ordered ZnTe$_{0.75}$S$_{0.25}$ (P-43m, no. 215), (001) plane strained biaxially by -1.6% by DFT-PBEsol -> lowest zone-center optical phonon frequency (negative if imaginary) 52.03 cm⁻¹